Simulation summary

Formula & Space group & Functional & Reflectance R at λ = 589 nm [%] & Real part of the complex refractive index at 589 nm & Absorption index k at 589 nm & Real part of the complex refractive index at 193 nm & Absorption index k at 193 nm \\
\hline
CaHgGe & No. 186 & SCAN & 61.96 & 4.907 & 4.087 & 0.952 & 1.853 \\